Simulation summary

[MACE-MPA-0 (machine-learned potential)] tetragonal LaCeO₂Te (space group I4mm), (100) surface plane, thickness t = 4.1 Å: γ_surf = 0.59 J/m2
[PET-MAD-S 1.6 (machine-learned potential)] CsBrF6 (space group R-3), (11-20) surface, 4.0 Å film: γ_surf = 0.13 J/m2
[r2SCAN+D3(BJ)] ZnSiN2 (space group P3m1), (11-20) surface, 10.7 Å film: γ_surf = 1.41 J/m2
[CHGNet 0.3.0+D3(BJ) (machine-learned potential)] tetragonal YSc₂InN₄ (space group I4̄m2), (100) surface plane, thickness t = 11.6 Å: γ_surf = 0.90 J/m2
[DFT-PBEsol] monoclinic TiIrSi₂ (space group P2₁/m), (010) surface plane, thickness t = 4.0 Å: γ_surf = 1.67 J/m2
[MACE-MPA-0 (machine-learned potential)] monoclinic ordered Ge₀.₅Si₀.₅O₂ (space group Cc), (010) surface plane, thickness t = 4.4 Å: γ_surf = 0.47 J/m2
[EAM (force field)] cubic iron (Fe) (space group Fm3̄m), (001) surface plane, thickness t = 10.2 Å: γ_surf = 1.57 J/m2; vs experiment: Fe (phase not stated): mean surface energy = 2.08 J/m² (at the melting point)
[DFT-PBEsol] trigonal ordered Mg₀.₅Zn₀.₅S₀.₅Se₀.₅ (space group P3m1), (112̄0) surface plane, thickness t = 6.0 Å: γ_surf = 0.42 J/m2
[MACE-MPA-0 (machine-learned potential)] ZnSiO3 (space group C2/m), (100) surface, 5.9 Å film: γ_surf = -0.44 J/m2
[PET-MAD-S 1.6 (machine-learned potential)] Pb3S2Se (space group C2/m), (100) surface, 19.3 Å film: γ_surf = 0.39 J/m2
[PET-OMat-S (machine-learned potential)] hexagonal hafnium monosilicide (HfSi) (space group P6₃/mmc), (101̄0) surface plane, thickness t = 6.5 Å: γ_surf = 1.30 J/m2
[SevenNet-0 (machine-learned potential)] ZrTiO4 (space group P2/c), (001) surface, 10.2 Å film: γ_surf = 0.93 J/m2